First-principles data

Within LDA, the rhombohedral Ru2RhCoAl4(11-20) surface (R3m) (6.2 Å film) is found to have a work function φ of 5.0 eV. Within HSE06, a (100) film of FeIr2Pt (about 8 Å thick) (remark: doubtful) is found to have a work function φ of 5.1 eV. Within r²SCAN, the orthorhombic UBC(100) surface (Cmcm) (5.4 Å film) is found to have a work function φ of 3.5 eV. The (100) surface of Zr2CoGa (P21/m) (10.2 Å film) was studied in PBEsol, where its work function φ equals 3.7 eV. the hexagonal Ti4AuInC2(11-20) surface (P-6m2) (7.7 Å film) was studied in HSE03, where its work function φ equals 3.5 eV. Within vdW-DF3-opt2, a 2D sheet of TaSn2Se6 is found to have a work function φ of 5.5 eV. Within PBEsol, the (001) surface of VRh2 (Pnma) (15.3 Å film) is found to have a work function φ of 4.5 eV. Within r²SCAN, the tetragonal Ni3AgAl4(110) surface (P4/mmm) (6.1 Å film) is found to have a work function φ of 4.8 eV. Within PBEsol, the tetragonal CaAlSi(100) surface (I41md) (6.3 Å film) is found to have a work function φ of 3.8 eV. the tetragonal YTi2Rh2(100) surface (I4/mmm) (8.4 Å film) was studied in TM, where its work function φ equals 3.9 eV. the tetragonal SrPtAgGa2(100) surface (P4/nmm) (4.4 Å film) was studied in HSE12s, where its work function φ equals 3.2 eV. The (110) surface of B2 GdAl (Pm-3m) (5.1 Å film) was studied in rMS-RPBEl, where its work function φ equals 2.8 eV. Within WC, the cubic YPd2Sn(110) surface (Fm-3m) (7.1 Å film) is found to have a work function φ of 3.4 eV. the tetragonal Pd4As(101) surface (P-421c) (7.6 Å film) was studied in HSE06, where its work function φ equals 4.5 eV. the cubic PuRh3(111) surface (Pm-3m) (11.4 Å film) was studied in HISS, where its work function φ equals 4.0 eV. Within r²SCAN, the monoclinic TaRh(001) surface (P2/m) (11.3 Å film) is found to have a work function φ of 4.5 eV.